DFT results

AlCd<sub>2</sub>NaS<sub>4</sub> in I-42m, No. 121
functional: rSCAN
formation energy: -1.12 eV/atom

arsenic trisulfide in Pnma, No. 62
functional: r²SCAN+D4
remark: doubtful: it includes the strain energy of another functional's geometry
formation energy: -0.18 eV/atom
measured: As2S3 (orpiment, P21/c): formation enthalpy -83 kJ/mol (single crystal, 298 K)

ordered CuHgInTe<sub>0.5</sub>S<sub>2.5</sub> in P1, No. 1
functional: r2SCAN meta-GGA
formation energy: -0.46 eV/atom

TaNb2Si2 in P4/mbm
functional: r2SCAN meta-GGA
formation energy: -0.69 eV/atom

ordered Ba<sub>0.25</sub>Ca<sub>0.75</sub>Te in Cmmm, No. 65
functional: SevenNet-l3i5+D3(BJ) (machine-learned potential)
formation energy: -1.70 eV/atom

LiY2C3O9F in P-6m2
functional: vdW-DF2
formation energy: -2.56 eV/atom

Ba3PbZr2O9 in P-3m1
functional: HSE06 hybrid DFT
formation energy: -2.85 eV/atom

ordered HgS<sub>0.25</sub>Se<sub>0.25</sub>Te<sub>0.5</sub> in P3m1, No. 156
functional: r2SCAN meta-GGA
formation energy: -0.19 eV/atom

AlHfNiPd in P6<sub>3</sub>mc, No. 186
functional: SOGGA
formation energy: -0.72 eV/atom

CCaCsFO<sub>3</sub> in P-6m2, No. 187
functional: SevenNet-0 (machine-learned potential)
formation energy: -2.41 eV/atom

D022 tantalum trialuminide
functional: PET-MAD-S 1.6 (machine-learned potential)
formation energy: -0.38 eV/atom
measured: formation enthalpy -95.3 kJ/mol (298 K, Knudsen effusion mass spectrometry)

indium monosulfide in R-3m, No. 166
functional: rev-vdW-DF2
formation energy: -0.60 eV/atom
measured: InS (Pnnm): formation enthalpy -138.1 kJ/mol (298.15 K)

NbRuMo4 in Cmm2
functional: HSE06 hybrid DFT
formation energy: 0.03 eV/atom

AuIr<sub>2</sub>Mg<sub>6</sub> in P-3m1, No. 164
functional: DFT (PBEsol)
formation energy: -0.29 eV/atom

Ag5H4F in R-3m
functional: r²SCAN+D3(BJ)
formation energy: -0.01 eV/atom

Nb<sub>2</sub>Si<sub>2</sub>Ti in P4/mbm, No. 127
functional: r²SCAN-L
formation energy: -0.73 eV/atom